r²SCAN on r²SCAN+rVV10 geometries gives adsorbed atomic O on α-cristobalite SiO2(101) slab with single (Q3) silanols at a coverage of 4.9 nm⁻² (0.61 nm⁻² coverage) (remark: at best metastable, as a reacted form is lower; a bond of the surface opens) an adsorbate-induced vacuum level shift relative to the adsorbate-free surface of -0.06 eV.
DD-PBE0 on HSE06 geometries predicts that In-site Sn complexed with a Ga vacancy in InGaZnO4 (P2/m) (Ga and Zn ordered in rows, charge -1, spin 1/2, on the In site with 6 O at a mean 2.19 Å, about C1 symmetry, nucleus: In with 6 O at 2.13 to 2.31 Å, 4.82 Å from the atom with the most spin) (remark: the isotropic part lacks core polarization) has an A_iso(¹¹⁵In) of -3.89 MHz and a ¹¹⁵In dipolar hyperfine coupling T (A∥ = A_iso + 2T) of 0.17 MHz.